crystal  symmetry  system  method  result
InAlTe3  Cc  -  r²SCAN  density 4.97 g/cm³; energy above competing phases 3 meV/atom; cohesive energy 3.07 eV/atom
Bi3TeI3F4  P3m1  -  r²SCAN+rVV10  net moment 0.00 μB/atom
monoclinic Zr₄RuSi₄  C2/m  (201̄) slab  r²SCAN  surface energy 1.97 J/m2
tetragonal Ba₂Zn₂Be₂Mn₂As₂Te₅  I4̄m2  (100) slab  r²SCAN+rVV10  surface energy 0.86 J/m2